Calculated properties

With transition-state theory with Eckart tunneling on CCSD(T)//ωB97X-D3(BJ) (ωB97X-V for some structures), we obtain for the gas-phase ligand exchange WOF4 + SiH2Cl2 → WH(O)F3 + SiHCl2F (remark: not checked against measurements; its basis overbinds saddles with such heavy atoms, so the barrier is probably too low) a log₁₀[k_∞(100 °C)/(cm³ molec⁻¹ s⁻¹)] of -25.4, a log₁₀[k_∞(200 °C)/(cm³ molec⁻¹ s⁻¹)] of -23.1, a log₁₀[k_∞(300 °C)/(cm³ molec⁻¹ s⁻¹)] of -21.7 and a log₁₀[k_∞(400 °C)/(cm³ molec⁻¹ s⁻¹)] of -20.6.